- rutile TiO2 in P42/mnm, Ni on Ti's site, charge -1, spin 1/2, about C2h symmetry, nucleus: Ti with 6 O at 1.86 to 2.01 Å, 3.53 Å from the atom with the most spin, mean of 4 alike: r2SCAN on HSE06 geometries (remark: hardly checked against measurements for such a metal; in a test radical the isotropic part was over 25% off the all-electron value) isotropic hyperfine parameter a for ⁴⁷Ti 0.24 MHz, ⁴⁷Ti anisotropic hyperfine coupling b (A∥ = a + 2b) 0.39 MHz